With r2SCAN, we obtain for Se-doped GaP (F-43m, 3.9×10²⁰ cm⁻³, 1.56% of P sites substituted) (periodic dopants in charge state q = 0, undoped lattice parameters from r2SCAN, w/o SOC) (remark: the same calculation in HSE06 missed its lab check; the sampled k-points may miss some valleys) an optical effective mass for the same electron doping modelled by a uniform neutralising background instead of dopants of 0.396 mₑ and a Drude plasma frequency of the pristine host with the same electron concentration and a uniform compensating background of 1.16 eV.
With TASK on r2SCAN+rVV10 geometries, we obtain for 2H-MoSe2 (P63/mmc) with V on 4.17% of the Mo sites (6.7×10²⁰ cm⁻³) (bulk layered crystal, periodic array of neutral dopants, at the undoped r2SCAN+rVV10 lattice, no spin-orbit coupling) (remark: the same calculation in HSE06 missed its lab check) an optical effective mass of the undoped host at the same hole concentration in the rigid-band approximation of 0.949 mₑ and an unscreened plasma energy of the undoped host in the rigid-band approximation at the same hole concentration of 0.989 eV.